When Mn3Cu2O8 (C2/m, No. 12) is calculated with HSE, the band gap by HSE06 is 2.46 eV. We ran r²SCAN on WCoSi (Cmcm) and found that its volume is 12.0 Å³ per atom. As measured, V5Si3 (I4/mcm) has a band gap of 0 eV (metallic, no gap). When V5Si3 (I4/mcm, No. 140) is calculated with GGA-PBE, the computed band gap is 0.00 eV. We ran PBE against the same mixture on full-Heusler TiFe2Si (compare: mixture) and found that its energy in PBE above the mixture of its competing phases is -135 meV per atom. We ran HSE06+D3 on Mg(PO2F2)2·2H2O (P-1, No. 2) and found that its formation energy is -2.17 eV per atom. We ran HSE on ScLuLa2O6 (P2_1/c, No. 14) and found that its computed least direct gap is 6.14 eV, its density is 7.06 g/cm³ and its energy above competing phases is 9 meV/atom. We ran r²SCAN on Pd4CoMn2 (P2/m, No. 10) and found that its density is 9.83 g/cm³, its energy above competing phases is 82 meV/atom, its cohesive energy is 4.25 eV/atom and its states at Fermi level is 0.45 per eV per atom. When PtLi4O4 (C2/m, No. 12) is calculated with r²SCAN, the volume is 10.0 Å³ per atom. When PrThAsTe (P4/mmm) is calculated with r²SCAN+rVV10, the density is 8.10 g/cm³ and the states at Fermi level is 0.633 per eV per atom. We ran HSEsol on MgBaI4 (P2_1/c, No. 14) and found that its computed band gap is 4.53 eV. We ran GGA-PBE on Ni2ZnO4 (I4_1/amd, No. 141) and found that its formation energy is -0.97 eV per atom. When AlZn2Ni3 (P-3m1, No. 164) is calculated with GGA-PBE, the formation energy is -0.38 eV per atom.